DFT results

r²SCAN+U predicts that TiV2O6 (Cm) has a me* of 6.80 mₑ.
HSE06 gives CsRbMoS4 (P21/m) a calculated minimum direct band gap of 2.59 eV and a calculated Eg^SOC of 2.56 eV.